Formula	Symmetry	System	Functional	Result
intermetallic BaHgZn2	R3m	on the lattice of BaMgZn2	HSE	near-Fermi-level density of states (DOS, window half-width ≈ 0.2 eV) 0.640 states/eV per atom; Fermi velocity averaged over the Fermi surface 5.058 10⁵ m/s
intermetallic Co3Ni2	P4/mmm	-	r²SCAN	near-Fermi-level density of states (DOS, window half-width ≈ 0.2 eV) 0.753 states/eV per atom; spin polarisation near the Fermi level -62.17 %; shear modulus (VRH average) 91.88 GPa; Hill-averaged Young's modulus 241.6 GPa; elastic constant C11 440.3 GPa; elastic constant C12 57.43 GPa